DFT results

crystal	symmetry	system	theory	remark	result
MgAl2Se4	R-3m	N on Se's site, site 6c at 0 0 0.12, in the growth that favours it most	r2SCAN+rVV10 with HSE06 band edges	further charges may be stable	formation energy (EF = Eg/2) 1.51 eV
(10-1)-oriented Y2ScCrS6 surface	P21/c	S-terminated, with S and S beneath, from the bulk band edges	hybrid DFT (HSE06)	-	ionisation energy 6.24 eV